When YCoGe2 (Cmcm, orthorhombic) ((011) top surface, current in that plane and perpendicular to [100], single crystal with fully diffuse surfaces) is calculated with r2SCAN + a Boltzmann size-effect model (remark: not checked against measurements; its bulk resistivity comes from a calculation that missed its lab check), the square-wire resistivity at 295 K (5 nm wide) is 155 μΩ cm, the square-wire resistivity at 295 K (10 nm wide) is 102 μΩ cm and the square-wire resistivity at 295 K (20 nm wide) is 76.9 μΩ cm.

When LiRh3 (Imm2) ((011) top surface, current in that plane and perpendicular to [100], single crystal with fully diffuse surfaces) is calculated with r2SCAN + a Boltzmann size-effect model (remark: not checked against measurements; its bulk resistivity comes from a calculation that missed its lab check), the square-wire resistivity at 295 K (5 nm wide) is 36.3 μΩ cm, the square-wire resistivity at 295 K (10 nm wide) is 26.5 μΩ cm and the square-wire resistivity at 295 K (20 nm wide) is 21.6 μΩ cm.

We ran PBEsol + a Boltzmann size-effect model on Pd3Be (Cmcm, orthorhombic) (averaged over orientations, single crystal with fully diffuse surfaces) (remark: not checked against measurements; its bulk resistivity comes from a calculation that missed its lab check) and found that its square-wire resistivity at 295 K (5 nm wide) is 32.5 μΩ cm, its square-wire resistivity at 295 K (10 nm wide) is 19.9 μΩ cm, its square-wire resistivity at 295 K (20 nm wide) is 13.4 μΩ cm and its square-wire resistivity at 295 K (50 nm wide) is 9.52 μΩ cm.

We ran PBEsol + a Boltzmann size-effect model on CaAg2 (Imma, orthorhombic) (averaged over orientations, single crystal with fully diffuse surfaces) (remark: not checked against measurements; its bulk resistivity comes from a calculation that missed its lab check) and found that its square-wire resistivity at 295 K (5 nm wide) is 38.9 μΩ cm, its square-wire resistivity at 295 K (10 nm wide) is 23.4 μΩ cm, its square-wire resistivity at 295 K (20 nm wide) is 15.4 μΩ cm and its square-wire resistivity at 295 K (50 nm wide) is 10.6 μΩ cm.